First-principles data

| crystal | space group | case | method | result |
|---|---|---|---|---|
| Ag1 K1 O2 | C2/c | +0.5% biaxial strain in the (001) plane | PBEsol | total (electronic + ionic) dielectric constant 6.4 |
| P3 Pd1 Zr2 | P-4m2 | - | HSE06 | ΔHf -1.05 eV/atom |